Compound  Symmetry  Case  Theory  Mean density of states in a window of roughly ±0.4 eV centred on EF [states/eV per atom]
TiRu3O8  P2/m  neutral Ti vacancy, 48-atom cell  HSE06  0.324
SnTi₃  Pm-3m, #221  -  PBEsol  1.468
infinite-layer CaCuO₂  -  -  r2SCAN  0.177
Hf6CoZn2  P-62m  Nb substituting for Hf (13-fold site), 5.56% Nb  PBEsol  1.078
C₂SiTi₂W  P6₃/mmc, #194  As_Si, 1 out of 8  PBEsol  0.472
C₂GaMo₂Ti  P6₃/mmc, #194  -  r2SCAN-L  0.448
AgAu3Sn  C2/c  neutral Sn vacancy, 30-atom cell  SG4  0.307
AsPt₅Tl  P4/mmm, #123  neutral V_Tl, calculated in a cell of 28 atoms  PBEsol  0.505